DFT results

At the DFT (PBE) level, CdZnTe₂ [Pmc2₁, orthorhombic] shows a B_0 of 39 GPa.
At the r2SCAN meta-GGA level, rock-salt vanadium mononitride [Fm3̄m, cubic] shows a B_0 of 336 GPa. Experimentally, VN (B1, Fm-3m) has a bulk modulus of 268 GPa (film on MgO substrate, may not reflect bulk value).
At the PET-OMAD-S (machine-learned potential) level, BaZrAg₂Sb₄ [P4mm, tetragonal] shows a B_0 of 59 GPa.
At the MACE-MPA-0 (machine-learned potential) level, Hf2VCo [P4/mmm] shows a B_0 of 121 GPa.
At the DFT-LDA level, rock-salt lanthanum monosulfide [Fm3̄m, cubic] shows a B_0 of 96 GPa. Experiment gives LaS (Fm-3m) a bulk modulus of 89 GPa.
According to r2SCAN meta-GGA, TiSiO₄ (titanium orthosilicate) [F4̄3m, cubic] has a B_0 of 122 GPa.
According to DFT (PBEsol), CuAu-ordered InGaP₂ has a B_0 of 75 GPa.
At the PET-OMat-S (machine-learned potential) level, Ir₂NiSi₆ [I4/mmm, tetragonal] shows a B_0 of 167 GPa.
At the PET-MAD-S 1.6 (machine-learned potential) level, In2Ga3N5 [R3m] shows a B_0 of 163 GPa.
At the DFT (PBE) level, Ti3TlN [Pm-3m] shows a B_0 of 152 GPa.
At the PET-OMat-S (machine-learned potential) level, Hf₃NbO₈ [P2/m, monoclinic] shows a B_0 of 207 GPa.
At the MACE-MPA-0 (machine-learned potential) level, Ge₃Si₃N₈ [R3, rhombohedral] shows a B_0 of 215 GPa.
At the DFT (PBEsol) level, CdGa2S4 [Fd-3m] shows a B_0 of 82 GPa.
According to DFT (PBE), Ge₄SSe₃ [P4/mmm, tetragonal] has a B_0 of 59 GPa.
At the DFT (PBEsol) level, Li₂BaTa₂O₇ [I4/mmm, tetragonal] shows a B_0 of 117 GPa.
According to MACE-MPA-0 (machine-learned potential), In₅AlP₆ [P4̄m2, tetragonal] has a B_0 of 73 GPa.